Computed values

an O vacancy with added 2 H near the interface of SiO2 on the polar faces of Al0.25Ga0.75N, 1.0 Å into the amorphous SiO2 from interface 1, the metal face, (0001), of Al0.25Ga0.75N against SiO2 / HSE06 (remark: one site in one model; includes a wider rearrangement of the stack; not checked against measurements) / −ΔE for the capture of 2 free H atoms, with q = +2 before and after capture: 5.68 eV / energy to remove 2 H atoms to the free-atom limit, Fermi level at the Al0.25Ga0.75N midgap: 5.68 eV
an O vacancy with added 2 H near the interface of amorphous Al2O3 on amorphous SiO2, 2.6 Å into the amorphous Al2O3 from interface 1 / r2SCAN (remark: one site in one model; not checked against measurements) / −ΔE for the capture of 2 free H atoms, with q = 0 before and after capture: 6.23 eV / total binding energy with respect to 2 isolated H atoms (positive = stable), Fermi level at the a-Al2O3 conduction band edge: 6.23 eV